Computed values

Compound & Space group & Method & Remark & Energy of mixing from Cd4Se3Te and Cd4S3Te in the Pmm2 structure [meV/atom] \\
\hline
Cd4Se2STe & Pm & hybrid DFT (HSE06) & doubtful: it includes the strain energy of another functional's geometry & 3.182 \\